LAK on r2SCAN geometries run on amorphous InGaZnO4 (cooled at 270 K/ps), Zn atom (bonded to 4 O; 3.91 Å from the defect) at an O vacancy holding two H (charge 0; as two H on metals; the missing O was bonded to 2 In, 1 Ga and 1 Zn; nearest metals Ga at 1.8 Å, In at 2.2 Å, In at 2.3 Å, Zn at 2.3 Å and In at 3.6 Å) (remark: such values missed their lab check; a learned potential made the glass) finished: ⁶⁷Zn quadrupole coupling constant (C_Q) = 27.9 MHz